Calculated properties

- a-InGaO (In:Ga = 1:2), In atom (neighbours O at 2.09, 2.10, 2.14, 2.26 and 2.35 Å; nearest metal Ga at 3.08 Å; 2.47 Å from the defect) at an O vacancy holding one H (charge 0; as H on metal; the missing O was bonded to 1 In and 2 Ga; nearest metals Ga at 1.8 Å, Ga at 1.9 Å, In at 2.5 Å, In at 3.3 Å and Ga at 3.4 Å): HSE06 on r²SCAN geometries (remark: a learned potential made the glass; this form is never the stable one in HSE06) integrated s spin density within the atom's PAW sphere 0.025 electrons, p-electron spin moment of the atom within its PAW sphere 0.030 electrons, d-orbital spin population in the atom's PAW sphere 0.011 electrons
- ferroelectric o-phase (Pca21) Hf0.5Zr0.5O2 (001) layer between two grounded Ti-terminated TiN (111) contacts, 8 cation planes thick, ordered alloy, rock-salt TiN strained to fit the film, abrupt single-domain model, polarization counted from cubic fluorite, with W in place of the metal of the electrode's first plane at its top interface, polarized toward the top interface: HSE06 band edges on the r²SCAN+rVV10 line-up (remark: this method missed its lab check) electron barrier height for polarization directed away from the interface 1.39 eV, electron barrier height for polarization directed toward the interface 2.02 eV, p-type SBH (polarization away from the interface) 4.38 eV, Schottky barrier for holes Φ_Bp (P toward the contact) 3.75 eV
- Si(110), with one H on each top Si atom, ordered monolayer of the alkene C10H20 (Si-H* + R-CH=CH2 → Si-CH2CH2R*, R = octyl), 4.79 molecules per nm², 2 per cell: r²SCAN+rVV10 on rev-vdW-DF2 geometries (remark: not checked against measurements) energy of reaction per attached molecule starting from the unfunctionalised substrate and the gas (negative if downhill) -1.99 eV
- bare Ge(100), with buckled dimers (p(2×2)), Co atom (bonded to 5 C and Co, and to Ge of the surface) of intact adsorbed dicobalt hexacarbonyl tert-butylacetylene, coverage 0.78 per nm²: PBEsol ΔSCF on r²SCAN+rVV10 geometries (remark: not checked against measurements; partly dissociated, with a bond stretched by over 18%; less sure for a transition metal in a compound) core-level Co 2p3/2 binding-energy shift (relative to Co bonded to 5 C and Co in gaseous CCTBA) -1.90 eV
- Si–Si bond cleavage in the silicon cluster model SiHF2-SiH3 by OH⁻ in the presence of N(CH3)4⁺ in aqueous solution, 3 further explicit waters, etchant at 1 mol/L, its parts already together, an alternative to the lowest path found, associative path: ωB97M-V/C-PCM//B3LYP-D4 (remark: this method missed its lab check; rough, as a constrained structure stands in for a saddle) Gibbs free energy barrier at 25 °C (largest rise from the reactants or any preceding minimum) 52.8 kJ mol⁻¹
- gaseous Si(tBu)Cl3, name: (tert-butyl)trichlorosilane: binary-encounter-Bethe (BEB) theory on Hartree-Fock orbitals with an ωB97M-V threshold (remark: this method missed its lab check) maximum total electron-impact ionization cross section 21.6 Å²
- bilayer of α-In2Se3-type In2S3 (fourfold side down) on α-In2Se3-type In2S3 (fourfold side up) sliding from AcBbA BcCaB to AcBbA CaAbC stacking, at +4% biaxial strain, sites lettered from the bottom, anions in capitals: LDA (remark: not checked against measurements; the LDA lacks long-range dispersion) layer-layer binding energy 10.72 meV/Å^2
- zinc-blende GaAs (space group F-43m), (Si_As + O_As) complex, charge 0, Cs symmetry, local vibrational mode: the 6th highest of 6: r2SCAN (remark: may lie within the host's longitudinal optical band) KE(defect O)/KE(mode) 0.38, mode KE fraction on one Ga at 2.03 Å from defect O (higher of 2 values) 0.07, squared amplitude of the normalised mass-weighted eigenvector on a Ga atom 2.03 Å from the defect O, smaller of 2 such values 0.07, mode KE fraction on one Ga (2.02 Å from defect O) 0.06, angle between ⟨111⟩ and the displacement of the defect O atom 2 deg
- a-InGaO (In:Ga = 3:1), O atom (bonded to 3 In; 2.44 Å from the defect) at an O vacancy holding two H (charge +2; as one H on metal and a hydroxyl; the missing O was bonded to 3 In and 1 Ga; nearest metals Ga at 2.0 Å, In at 2.1 Å, In at 2.2 Å, In at 2.4 Å and In at 3.6 Å): LAK on r²SCAN geometries (remark: such values missed their lab check; a learned potential made the glass) electric quadrupole coupling constant C_Q of the O-17 nucleus 3.73 MHz
- SiC (space group P6_3mc), scandium replacing silicon at the carbon-core 30° Shockley partial basal dislocation, 4H polytype, Burgers vector 1/3⟨1-100⟩, line along ⟨11-20⟩, glide plane (0001), core structure: glide set, with its core atoms paired along the line, one defect per 12.3 Å of line: r2SCAN nearest-neighbor distance of Sc at the dislocation core, charge state -1 2.10 Å, Loewdin partial charge of the scandium atom at the dislocation core, for overall defect charge -1 1.08 e, distance from the dislocation core center to the most stable site, q = -1 2.7 Å, percentage excess in Voronoi volume, in the pristine core, at its preferred site in charge state -1 4.2 %
- amorphous In-Ga oxide (In:Ga = 2:1), In atom (bonded to 6 O; 2.93 Å from the defect) at interstitial H (charge -1; as a hydroxyl; nearest metals Ga at 2.5 Å, In at 2.5 Å, In at 2.9 Å, In at 2.9 Å and Ga at 2.9 Å): r2SCAN (remark: not checked against measurements; a learned potential made the glass; metals trap two of the electrons, and in HSE06 such forms are almost never as stable as charge +1; includes a lasting rearrangement of the glass; without the cell's charged background, about 0.2 eV higher per unit of positive charge; with the core hole its sign may differ) initial-state In 1s core-level binding energy shift relative to the In average in the defect-free film 0.06 eV, initial-state ΔBE(In 1s) vs. the same atom without the defect 0.29 eV
- amorphous indium gallium zinc oxide with an atomic ratio of In:Ga:Zn = 5:1:6, O atom (neighbours Zn at 1.97 Å (which has 5 O), Zn at 1.99 Å (5 O), Zn at 2.01 Å (5 O), In at 2.17 Å (5 O); 2.9 Å from the defect) at an O vacancy holding one H (charge 0; as H on metal; the missing O was bonded to 1 In, 1 Ga and 2 Zn; nearest metals Ga at 1.6 Å, In at 2.0 Å, Zn at 2.6 Å, Zn at 2.7 Å and Zn at 2.7 Å): r2SCAN (remark: a learned potential made the glass; it may ionize in a larger cell; this form is never the stable one in HSE06) integrated s spin density within the atom's PAW sphere 0.005 electrons, p-electron spin moment of the atom within its PAW sphere 0.055 electrons
- wurtzite GaN, (F_i + Zn_Ga) complex, charge -1, spin 1/2, about Cs symmetry, nucleus: F with 1 Zn at 1.96 Å, 1 N at 2.19 Å and 2 Ga at 2.20 Å, part of the defect, 2.19 Å from the atom with the most spin: HSE06 (remark: in a test radical the isotropic part was over 25% off the all-electron value) isotropic ¹⁹F hyperfine coupling constant 261 MHz, ¹⁹F dipolar hyperfine coupling T (A∥ = A_iso + 2T) 139 MHz
- the reaction Al(CH3)3* → Al(CH3)2* + CH3* on Al-terminated Al3Ta(110) precovered with 8.6 CH3 per nm², 1.4 nm² cell: rev-vdW-DF2 (remark: the layer has a lower arrangement that the search missed; the surface itself rearranges; the layer rearranges into a lower form than its reference) d(Al–C) at the transition state for the bond being cleaved 2.32 Å, ν‡ (magnitude of the imaginary frequency, fixed slab) 82 cm⁻¹, ΔE_ZPE‡ for the forward reaction 0.02 eV
- Mo-doped rutile GeO2 (P42/mnm) with 2.08% of the Ge sites substituted (7.5×10²⁰ cm⁻³), periodic array of neutral dopants, at the undoped r2SCAN lattice, no spin-orbit coupling: r2SCAN (remark: not checked against measurements) molybdenum character of the conduction band edge 0.3 %, E_c(minority spin) − E_c(majority spin) 0.007 eV
- Ta(CH3O)4(NH2)* + CH3O* formation from Ta(CH3O)5(NH2)* on the (10-11) plane of ε-TaN with a terminating N layer: RPBE//rev-vdW-DF2 (remark: an earlier saddle may be higher; no saddle was found on the path) barrier along the proposed path, relative to the adsorbed reactant 0.16 eV